## a Si dangling bond (backed by three Si) near the interface of Al-doped HfO2/SiO2 on Si(001), 0.7 Å into the Si from interface 4, the lower (001) face of Si against SiO2
TASK results
remark: one site in one model; one charge is only metastable; the same calculation in HSE06 failed its lab check
(+1/0) charge transition level above the Si VBM: -0.19 eV

## threefold-coordinated Si atom (O_3≡Si•) near the interface of SiO2 on Si(111) (model 2), 1.2 angstroms inside the SiO2 (amorphous) from interface 1
HISS results
remark: one site in one model; the same calculation in HSE06 missed its lab check
(+1/0) charge transition level above the Si VBM: 0.43 eV

## interstitial hydrogen near the HfO2/Si(001) heterointerface, 0.3 Å into the Si from interface 1, the upper (001) face of Si against HfO2, bonded to 1 O at charge +1, bonded to 2 Hf at charge -1
HISS results
remark: one site in one model; one charge is only metastable; its depth differs with its charge; the same calculation in HSE06 missed its lab check
(+1/-1) charge transition level above the Si VBM: 1.67 eV

## O vacancy near the interface of Hf0.5Zr0.5O2/SiO2 on Si(001), 0.4 Å into the amorphous SiO2 from interface 3, the second interface of SiO2 with Hf0.5Zr0.5O2, at a site bonded to 1 Hf + 1 Si + 1 Zr
HSE results
remark: one site in one model; a metastable level; not converged with the cell's size; this method missed its lab check
(+2/+1) charge transition level above the Si VBM: 0.87 eV
distance of the (+2/+1) trap level below EC of Si: 0.26 eV
+2/+1 trap level above the valence band edge of amorphous Hf0.5Zr0.5O2: 4.16 eV
CTL (+2/+1) depth below the a-Hf0.5Zr0.5O2 CBM: 1.15 eV
+2/+1 trap level above the valence band edge of amorphous SiO2: 4.72 eV
CTL (+2/+1) depth below the a-SiO2 CBM: 2.75 eV

## silicon vacancy (V_Si) in the vicinity of the Si(001)-Si3N4 interface, 9.3 Å into the Si from interface 2, at a site bonded to 4 Si
TASK results
remark: one site in one model; one charge is only metastable; a nearby site is lower; a lower state of another sort isn't counted; the same calculation in HSE06 missed its lab check
(+2/+1) charge transition level above the Si VBM: -0.26 eV
(+1/0) charge transition level above the Si VBM: -0.23 eV

## •Si≡Si_3 centre near the interface of Si(001)/SiO2/ZrO2, depth 0.6 Å in the Si, upper (001) face against SiO2, interface 1
TASK results
remark: one site in one model; the same calculation in HSE06 failed its lab check
(0/-1) charge transition level above the Si VBM: 0.51 eV

## interstitial H near the interface of pseudomorphic Si on Si0.75Ge0.25(001), 8.2 Å into Si0.75Ge0.25 from interface 1, Si coordination 2 (charge +1) and 1 (charge -1)
HSE results
remark: one site in one model; a metastable level; this method missed its lab check
(0/-1) charge transition level above the Si VBM: 0.46 eV
distance of the (0/-1) trap level below EC of Si: 0.52 eV

## near-interfacial nitrogen vacancy in the Si4O5N2/Si(001) system, z = 1.0 Å into a-Si4O5N2 (z = 0 at interface 2), bonding neighbors: 3 Si
HISS results
remark: one site in one model; one charge is only metastable; the defect moves or rebonds away from this site; the same calculation in HSE06 missed its lab check
(0/-1) charge transition level above the Si VBM: 1.59 eV

## O vacancy complexed with added hydrogen near the interface of an Al2O3 film with its Si(001) substrate, 0.2 Å into the amorphous Al2O3 from interface 1, the upper (001) face of Si against Al2O3
TASK results
remark: one site in one model; a metastable level in HSE06; the same calculation in HSE06 missed its lab check
(+1/0) charge transition level above the Si VBM: 0.80 eV

## near-interfacial nitrogen vacancy in the Si2N2O/Si(001) system, z = 3.2 Å into a-Si2N2O (z = 0 at interface 2), bonding neighbors: 3 Si
HISS results
remark: one site in one model; one charge is only metastable; the same calculation in HSE06 missed its lab check
(+1/0) charge transition level above the Si VBM: 1.55 eV